Simulation summary

Compound & Space group & Case & Method & Result \\
\hline
ordered CdSn$_2$Se$_{2.5}$Te$_{0.5}$ & No. 156 & using the Pb$_2$Sn$_4$Se$_5$Te cell parameters & SCAN & calculated band gap 0.4 eV \\
Be$_2$C$_3$ & No. 58 & under uniaxial strain of +2.4% in the [010] direction & r2SCAN & lowest optical phonon at the zone centre (negative if imaginary) 259.9 cm⁻¹; mean electronic relative permittivity 6.895; long-wavelength refractive index (mean over directions) 2.626 \\
BaCu2Si2N & I4/mmm & - & vdW-DF3-opt2 & volume 17 Å³ per atom \\
Ti$_3$Si$_5$C$_8$ & No. 156 & - & HSE06 & calculated band gap 1.4 eV \\